DFT results

Formula	Space group	Method	Calculated band gap Eg [eV]	expt.
Ga5SbP4	Cm	DFT-HSE06	1.48	-
NaWO2N	I4cm	DFT-HSE06	2.03	-
MoSiP	P4/nmm	DFT-r2SCAN	0.00	-
KGaS2	I-42d	DFT-PBE	2.52	-
cubic perovskite potassium tantalate	-	DFT-HSE06	3.60	band gap = 3.6 eV (perovskite)
KIO2F2	Pca21	DFT-HSE06	4.69	-
BN	Immm	DFT-HSE06	5.04	BN (hexagonal, P63/mmc): band gap = 5.96 eV
TiPt2	Immm	DFT-r2SCAN	0.00	-
Tl2HgSiTe4	I-42m	DFT-HSE06	0.88	-
ordered NaAsSe0.5S1.5	P1	DFT-HSE06	2.03	-
wurtzite Ge0.5Si0.5	P6_3mc	DFT-HSE06	0.96	Ge0.5Si0.5 (alloy, amorphous): optical gap = 1.43 eV (film, hydrogenated a-Si,Ge:H, about 50 at.% Ge, magnetron sputtered, Tauc plot)
RbPt2	Fd-3m	DFT-r2SCAN	0.00	-
Na2RuONBr5	Pnma	DFT-HSE06	3.11	-
γ-indium monoselenide	-	DFT-HSE06	1.04	band gap = 1.25 eV (γ, single crystal, 298 K, PL peak energy, exfoliated multilayer flake about 20 nm thick, photoluminescence)
AgBi(CO3)2	R-3	DFT-r2SCAN	3.15	-
Ca5Pt3	I4/mcm	DFT-r2SCAN	0.00	-
Hf2Ti3Ta	P-6m2	DFT-r2SCAN	0.00	-
Cs2RbAlF6	Fm-3m	DFT-HSE06	8.90	-
Cd2PCl2	P21/c	DFT-HSE06	2.38	-
LiTiIr2	I4/mmm	DFT-r2SCAN	0.00	-
Li6CuSi2	P3m1	DFT-r2SCAN	0.00	-
Ba(N3)F	P4/nmm	DFT-HSE06	5.56	-
Ba2NbSbO6	R3	r2SCAN+rVV10	2.27	-
Ba2B3S6Cl	P-6	DFT-HSE06	3.41	-